Computed values

## amorphous In-Ga-Zn oxide (In:Ga:Zn = 2:2:1), H on metal at interstitial H (charge -1)
LAK on r2SCAN geometries results
remark: such values missed their lab check, which had only other elements; a learned potential made the glass; some sites aren't minima in HSE06; some sites include a lasting rearrangement of the glass; most sites probably have a lower form
size of the quadrupole coupling C_Q of ²H (mean over the 4 sites where it's bonded to 1 In): 0.060 MHz
size of the quadrupole coupling C_Q of ²H (mean over the 8 sites where it's bonded to 2 In): 0.058 MHz
size of the quadrupole coupling C_Q of ²H (mean over the 4 sites where it's bonded to 1 In and 1 Ga): 0.058 MHz
size of the quadrupole coupling C_Q of ²H (mean over the 5 sites where it's bonded to 1 In and 1 Zn): 0.061 MHz

## amorphous InGaZnO4, H on metal at interstitial H (charge -1)
LAK on r2SCAN geometries results
remark: such values missed their lab check, which had only other elements; a learned potential made the glass; some sites aren't minima in HSE06; some sites include a lasting rearrangement of the glass; most sites probably have a lower form
mean magnitude of the ²H quadrupolar coupling constant C_Q over 63 sites: 0.064 MHz
smallest ²H NMR quadrupolar coupling magnitude C_Q in a set of 63 sites: 0.025 MHz
maximum magnitude of the ²H quadrupolar coupling constant C_Q over 63 sites: 0.108 MHz
1σ scatter of absolute ²H C_Q values over 63 sites: 0.017 MHz
size of the quadrupole coupling C_Q of ²H (mean over the 4 sites where it's bonded to 1 Ga): 0.076 MHz
size of the quadrupole coupling C_Q of ²H (mean over the 15 sites where it's bonded to 1 Ga and 1 Zn): 0.067 MHz

## amorphous indium gallium zinc oxide with an atomic ratio of In:Ga:Zn = 2:1:1, H on metal at an O vacancy holding one H (charge +1)
LAK on r2SCAN geometries results
remark: such values missed their lab check, which had only other elements; a learned potential made the glass; some sites include a lasting rearrangement of the glass
mean magnitude of the ²H quadrupolar coupling constant C_Q over 20 sites: 0.054 MHz
smallest ²H NMR quadrupolar coupling magnitude C_Q in a set of 20 sites: 0.022 MHz
maximum magnitude of the ²H quadrupolar coupling constant C_Q over 20 sites: 0.086 MHz
1σ scatter of absolute ²H C_Q values over 20 sites: 0.018 MHz
size of the quadrupole coupling C_Q of ²H (mean over the 3 sites where it's bonded to 1 Ga and 1 Zn): 0.069 MHz
size of the quadrupole coupling C_Q of ²H (mean over the 3 sites where it's bonded to 2 In): 0.046 MHz

## a-Ga2O3, hydroxyl's H at interstitial H (charge +1)
r2SCAN results
remark: such values missed their lab check, which had only other elements; a learned potential made the glass; some sites include a lasting rearrangement of the glass
mean magnitude of the ²H quadrupolar coupling constant C_Q over 16 sites: 0.241 MHz
smallest ²H NMR quadrupolar coupling magnitude C_Q in a set of 16 sites: 0.172 MHz
maximum magnitude of the ²H quadrupolar coupling constant C_Q over 16 sites: 0.292 MHz
1σ scatter of absolute ²H C_Q values over 16 sites: 0.045 MHz

## amorphous ternary oxide containing indium and zinc in a mole ratio of 1 to 5, H on metal at an O vacancy holding one H (charge +1)
LAK on r2SCAN geometries results
remark: such values missed their lab check, which had only other elements; a learned potential made the glass; some sites include a lasting rearrangement of the glass
mean magnitude of the ²H quadrupolar coupling constant C_Q over 6 sites: 0.053 MHz
smallest ²H NMR quadrupolar coupling magnitude C_Q in a set of 6 sites: 0.044 MHz
maximum magnitude of the ²H quadrupolar coupling constant C_Q over 6 sites: 0.061 MHz
1σ scatter of absolute ²H C_Q values over 6 sites: 0.007 MHz

## amorphous ternary oxide containing gallium and zinc in a mole ratio of 1 to 5, H on metal at an O vacancy holding two H (charge 0)
LAK on r2SCAN geometries results
remark: such values missed their lab check, which had only other elements; a learned potential made the glass; some sites include a lasting rearrangement of the glass
mean magnitude of the ²H quadrupolar coupling constant C_Q over 4 sites: 0.077 MHz
smallest ²H NMR quadrupolar coupling magnitude C_Q in a set of 4 sites: 0.060 MHz
maximum magnitude of the ²H quadrupolar coupling constant C_Q over 4 sites: 0.094 MHz
1σ scatter of absolute ²H C_Q values over 4 sites: 0.017 MHz

## amorphous In-Ga-Zn oxide (In:Ga:Zn = 5:1:3), hydroxyl's H at interstitial H (charge -1; with two electrons trapped on metals)
r2SCAN results
remark: such values missed their lab check, which had only other elements; a learned potential made the glass; most sites may ionize in a larger cell; some sites aren't minima in HSE06; most sites include a lasting rearrangement of the glass; most sites are probably less stable than at charge +1
mean magnitude of the ²H quadrupolar coupling constant C_Q over 16 sites: 0.202 MHz
smallest ²H NMR quadrupolar coupling magnitude C_Q in a set of 16 sites: 0.066 MHz
maximum magnitude of the ²H quadrupolar coupling constant C_Q over 16 sites: 0.275 MHz
1σ scatter of absolute ²H C_Q values over 16 sites: 0.054 MHz
²H nuclear quadrupole coupling constant C_Q for H on O coordinated to 2 In and 1 Zn (mean absolute value, 6 sites): 0.210 MHz
size of the quadrupole coupling C_Q of ²H (mean over the 3 sites where its O is bonded to 3 In): 0.226 MHz

## amorphous ternary oxide containing indium and zinc in a mole ratio of 1 to 3, H on metal at interstitial H (charge -1)
r2SCAN results
remark: such values missed their lab check, which had only other elements; a learned potential made the glass; some sites include a lasting rearrangement of the glass; most sites probably have a lower form
mean magnitude of the ²H quadrupolar coupling constant C_Q over 16 sites: 0.051 MHz
smallest ²H NMR quadrupolar coupling magnitude C_Q in a set of 16 sites: 0.026 MHz
maximum magnitude of the ²H quadrupolar coupling constant C_Q over 16 sites: 0.074 MHz
1σ scatter of absolute ²H C_Q values over 16 sites: 0.013 MHz

## amorphous ternary oxide containing indium and gallium in a mole ratio of 2 to 1, H on metal at an O vacancy holding one H (charge +1)
HSE06 on r2SCAN geometries results
remark: such values missed their lab check, which had only other elements; a learned potential made the glass; some sites include a lasting rearrangement of the glass
mean magnitude of the ²H quadrupolar coupling constant C_Q over 5 sites: 0.057 MHz
smallest ²H NMR quadrupolar coupling magnitude C_Q in a set of 5 sites: 0.037 MHz
maximum magnitude of the ²H quadrupolar coupling constant C_Q over 5 sites: 0.074 MHz
1σ scatter of absolute ²H C_Q values over 5 sites: 0.015 MHz

## amorphous indium gallium zinc oxide with an atomic ratio of In:Ga:Zn = 2:1:3, H on metal at an O vacancy holding two H (charge 0)
r2SCAN results
remark: such values missed their lab check, which had only other elements; a learned potential made the glass
mean magnitude of the ²H quadrupolar coupling constant C_Q over 4 sites: 0.069 MHz
smallest ²H NMR quadrupolar coupling magnitude C_Q in a set of 4 sites: 0.033 MHz
maximum magnitude of the ²H quadrupolar coupling constant C_Q over 4 sites: 0.089 MHz
1σ scatter of absolute ²H C_Q values over 4 sites: 0.025 MHz

## amorphous indium gallium zinc oxide with an atomic ratio of In:Ga:Zn = 1:1:2, hydroxyl's H at interstitial H (charge -1; with two electrons trapped on metals)
r2SCAN results
remark: such values missed their lab check, which had only other elements; a learned potential made the glass; some sites may ionize in a larger cell; some sites aren't minima in HSE06; most sites include a lasting rearrangement of the glass; most sites are probably less stable than at charge +1
mean magnitude of the ²H quadrupolar coupling constant C_Q over 21 sites: 0.247 MHz
smallest ²H NMR quadrupolar coupling magnitude C_Q in a set of 21 sites: 0.128 MHz
maximum magnitude of the ²H quadrupolar coupling constant C_Q over 21 sites: 0.303 MHz
1σ scatter of absolute ²H C_Q values over 21 sites: 0.049 MHz
size of the quadrupole coupling C_Q of ²H (mean over the 4 sites where its O is bonded to 1 In, 1 Ga and 1 Zn): 0.216 MHz
²H nuclear quadrupole coupling constant C_Q for H on O coordinated to 1 In and 2 Zn (mean absolute value, 9 sites): 0.252 MHz

## amorphous In-Zn oxide (In:Zn = 2:1), hydroxyl's H at interstitial H (charge +1)
LAK on r2SCAN geometries results
remark: such values missed their lab check, which had only other elements; a learned potential made the glass; some sites include a lasting rearrangement of the glass
mean magnitude of the ²H quadrupolar coupling constant C_Q over 8 sites: 0.229 MHz
smallest ²H NMR quadrupolar coupling magnitude C_Q in a set of 8 sites: 0.162 MHz
maximum magnitude of the ²H quadrupolar coupling constant C_Q over 8 sites: 0.259 MHz
1σ scatter of absolute ²H C_Q values over 8 sites: 0.033 MHz

## amorphous indium gallium zinc oxide with an atomic ratio of In:Ga:Zn = 4:2:3, H on metal at interstitial H (charge -1)
r2SCAN results
remark: such values missed their lab check, which had only other elements; a learned potential made the glass; some sites include a lasting rearrangement of the glass; most sites probably have a lower form
mean magnitude of the ²H quadrupolar coupling constant C_Q over 23 sites: 0.056 MHz
smallest ²H NMR quadrupolar coupling magnitude C_Q in a set of 23 sites: 0.033 MHz
maximum magnitude of the ²H quadrupolar coupling constant C_Q over 23 sites: 0.074 MHz
1σ scatter of absolute ²H C_Q values over 23 sites: 0.012 MHz
size of the quadrupole coupling C_Q of ²H (mean over the 8 sites where it's bonded to 2 In): 0.057 MHz
size of the quadrupole coupling C_Q of ²H (mean over the 5 sites where it's bonded to 1 In and 1 Zn): 0.064 MHz

## amorphous indium gallium zinc oxide with an atomic ratio of In:Ga:Zn = 1:3:6, H on metal at interstitial H (charge -1)
LAK on r2SCAN geometries results
remark: such values missed their lab check, which had only other elements; a learned potential made the glass; some sites include a lasting rearrangement of the glass; most sites probably have a lower form
mean magnitude of the ²H quadrupolar coupling constant C_Q over 16 sites: 0.067 MHz
smallest ²H NMR quadrupolar coupling magnitude C_Q in a set of 16 sites: 0.048 MHz
maximum magnitude of the ²H quadrupolar coupling constant C_Q over 16 sites: 0.080 MHz
1σ scatter of absolute ²H C_Q values over 16 sites: 0.012 MHz
size of the quadrupole coupling C_Q of ²H (mean over the 4 sites where it's bonded to 1 Ga and 1 Zn): 0.065 MHz
size of the quadrupole coupling C_Q of ²H (mean over the 6 sites where it's bonded to 2 Zn): 0.061 MHz

## amorphous ternary oxide containing indium and gallium in a mole ratio of 1 to 5, H on metal at an O vacancy holding one H (charge -1; with two electrons trapped on metals)
r2SCAN results
remark: such values missed their lab check, which had only other elements; a learned potential made the glass; some sites include a lasting rearrangement of the glass; most sites are probably less stable than at charge +1
mean magnitude of the ²H quadrupolar coupling constant C_Q over 6 sites: 0.081 MHz
smallest ²H NMR quadrupolar coupling magnitude C_Q in a set of 6 sites: 0.072 MHz
maximum magnitude of the ²H quadrupolar coupling constant C_Q over 6 sites: 0.096 MHz
1σ scatter of absolute ²H C_Q values over 6 sites: 0.010 MHz